DFT results

the aqueous cleavage of the Hf-O bond of HfF3-OSi(OH)3 (a cluster model of a silicate of Hf) by HF with H3O⁺, 3 further explicit waters, etchant at 1 mol/L, its parts already together, a path on which the metal first binds the new group
functional: PBE0-D3(BJ)/SMD//B3LYP-D4
remark: this method missed its lab check; the change with temperature is unreliable; B3LYP-D4 and ωB97M-V disagree, so the saddle may be misplaced; the metal has fewer neighbors than in many solids, so may react far more easily than its film; the metal may hold too few waters; ωB97M-V's barriers on metals are below measured ones; forms with a further bridge, which can be much lower, were left out
log10 of the Eyring rate per bond in s⁻¹ (80 °C, 1 mol/L of preassociated etchant): 5.8

the aqueous cleavage of the Si-P bond of SiH2(OH)-PH2 (a cluster model of phosphorus-doped silicon) by OH⁻ with N(CH3)4⁺, 3 further explicit waters, etchant at 1 mol/L, its parts already together, associative path
functional: PBE0-D3(BJ)/SMD//B3LYP-D4
remark: this method missed its lab check; the change with temperature is unreliable
log10 of the Eyring rate per bond in s⁻¹ (80 °C, 1 mol/L of preassociated etchant): 4.1